Task: estimate the DFT-r2SCAN result for H at the Ru(0001)/TiN(001) coincidence interface (solute coverage 1 atom per 1.01 nm², 16:11 coincidence cell, 4.3° rotation, TiN strained 3.1% and -0.2%) (remark: not checked against measurements; an idealized interface, with no sites tried inside the TiN).
Answer: bulk-to-free-surface segregation energy of an interstitial solute in ruthenium, onto the Ru fracture surface (negative ⇒ segregation favoured) -0.96 eV

Task: estimate the DFT-r2SCAN result for B impurity at the (11-23) symmetric tilt boundary with [1-100] tilt axis in hexagonal close-packed Ru (solute coverage of one atom per 0.83 nm²) (remark: not checked against measurements; the host has moments that may be an artifact).
Answer: ΔE<sub>seg</sub>,FS from interstitial bulk Ru, minimum-energy site on either fracture surface, negative if bound -2.03 eV